HfO₄Zr [Pc, No. 7], Ga-H pair (Ga(Hf)–Hᵢ), polar o-phase, Hf/Zr on alternating (001) planes, q = -2, defect point group C1 by HSE06 at r²SCAN's lattice (remark: the structure may be metastable in r2SCAN) -> H-Zr bond distance at the defect site 1.958 angstrom